| compound | system | method | remark | result |
|---|---|---|---|---|
| dissociation step *CCH₂CH₂CCCHCHC → *CCH₂CH₂C + *CCHCHC on the (0001) facet of Ru | - | rev-vdW-DF2 | not checked against measurements | ΔE_r (each adsorbed species calculated separately) -0.43 eV |
| dissociation of adsorbed AlClI₃ into AlClI₂* and I* on Al-terminated Al₃Ti(110) | - | optB88-vdW//rev-vdW-DF2 | this method puts whole depositions too far uphill; a bond is so stretched that an adsorbate may be little more than its pieces | ΔE_r (each adsorbed species calculated separately) -0.74 eV |
| SiC* -> C* + Si* on Al-terminated RuAl(100) | - | optB88-vdW//rev-vdW-DF2 | not checked against measurements | ΔE_r (each adsorbed species calculated separately) 0.25 eV |
| bare Mo(110) | reaction MoCl5 → MoCl4* + Cl* at a full inhibitor layer of 3-hexyne (bound by hexyne → C6H9* + ½ H2; 3.3 per nm²), less one molecule per cell,, 1.54 nm² cell | rev-vdW-DF2//r2SCAN+rVV10 | not checked against measurements; other bonds change too | reaction energy from the separated reactants to the adsorbed products -4.90 eV |
| dissociation step *Ir(CH₂CHCH₂)₂(CH₂CCH₂) → *Ir(CH₂CHCH₂)₂ + *CH₂CCH₂ on the (211) facet of Ir | - | optB88-vdW//rev-vdW-DF2 | this method puts whole depositions too far uphill | ΔE_r (each adsorbed species calculated separately) -0.47 eV |
| a-TiO₂ (4.1 OH/nm²) | reaction O-H* + TiCl4 → O-TiCl3* + HCl at a full inhibitor layer of bis(dimethylamino)dimethylsilane (bound by SiMe2(NMe2)2 + H* → SiC4H12N* + C2H7N; 2.0 per nm²), A = 1.46 nm² per cell | r2SCAN+rVV10 | not checked against measurements; one patch of a glass that a learned potential made | E(separated products) − E(separated reactants) 0.53 eV |
| reaction CoCp(CO)* → Co(Cp)* + CO* on Co/Si-terminated CoSi(100) | - | optB88-vdW//rev-vdW-DF2 | this method puts whole depositions too far uphill | ΔE_r (each adsorbed species calculated separately) -0.66 eV |
| reaction Rh(Cp)* + O* → Rh* + cyclo[CH(O)CHCHCHCH]* on Rh(111) | - | r2SCAN+rVV10//rev-vdW-DF2 | this method puts whole depositions too far uphill; the slab's lower magnetic state isn't used | ΔE_r (each adsorbed species calculated separately) 1.12 eV |
| the reaction Al(CH3)* + H* → Al* + CH4* on Ni(111) | - | r2SCAN+rVV10//rev-vdW-DF2 | this method puts whole depositions too far uphill | ΔE_r (each adsorbed species calculated separately) 0.85 eV |
| a-SiO₂ (4.1 OH/nm²) | reaction C5H15N2OSi* + H* → C5H16N2OSi at a full inhibitor layer of tris(dimethylamino)(methyl)silane (bound by SiMe(NMe2)3 + H* → SiC5H15N2* + C2H7N; 1.4 per nm²), A = 1.45 nm² per cell | ωB97M-V//r2SCAN+rVV10 | r2SCAN+rVV10 missed its lab check on layers' densities and losses; one patch of a glass that a learned potential made; the slab has a lower form | reaction energy after desorption of the gaseous product 5.04 eV |
| bare W(110) surface | reaction [C2H5O]* + Mo(NtBu)2(NMe2)2 → NMe2* + [C2H5O]Mo(NtBu)2(NMe2) (Mo(NtBu)2(NMe2)2 = bis(tert-butylimido)bis(dimethylamido)molybdenum) at a full inhibitor layer of ethanol (bound by EtOH → C2H5O* + ½ H2; 6.7 per nm²), A = 1.48 nm² per cell | r2SCAN+rVV10 | not checked against measurements | reaction energy from the separated reactants to the adsorbed products 0.21 eV |
| reaction Ni(tmeda)Cl* → NiCl* + tmeda* on Ni/Si-terminated NiSi(111) | tmeda: tetramethylethylenediamine | rev-vdW-DF2 | this method puts whole depositions too far uphill | ΔE_r (each adsorbed species calculated separately) -0.21 eV |
| MoO₂Br* → MoO₂* + Br* on the Si-terminated (10-11) surface of hexagonal MoSi₂ | - | rev-vdW-DF2 | this method puts whole depositions too far uphill; the surface itself rearranges | ΔE_r (each adsorbed species calculated separately) -0.10 eV |
| clean TiN(100) | reaction PhNMe2 → C8H10N* + H* (by C-H scission, with the H going to the surface's N; PhNMe2 = N,N-dimethylaniline), A = 1.16 nm² per cell | r2SCAN+rVV10 | not checked against measurements | reaction energy from the separated reactants to the adsorbed products -0.26 eV |
| amorphous Si₃N₄ with 4.3 NH₂ and 4.3 NH per 100 Å² of surface | reaction N-H* + MoCl5 → N-MoCl4* + HCl at a full inhibitor layer of acetic acid (bound by AcOH + NH2* → C2H3O2* + NH3; 4.3 per nm²), less one molecule per cell,, A = 1.16 nm² per cell | r2SCAN+rVV10 | not checked against measurements; its edge-sharing tetrahedra may be unusually reactive; one patch of a glass that a learned potential made; the slab has a lower form | E(separated products) − E(separated reactants) -0.57 eV |
| Si(111) with one F bonded to every outermost Si atom | etch step (*Si)2SiF2 + F(g) → (*Si)SiF3 + *Si• (F• breaking the Si-Si back bond; once the site has reacted with 1 F2), surface area of 1.15 nm² per cell | r2SCAN+rVV10 | not checked against measurements; an adsorbed atom starts beneath the surface; the path was followed in a higher electronic state | ΔE from the separated reactants to the product -4.35 eV |